SnGeSi (space group C2/m), (100) surface, 6.2 Å film, hydrogen-capped by GGA-PBEsol -> ionization potential (IP) 4.71 eV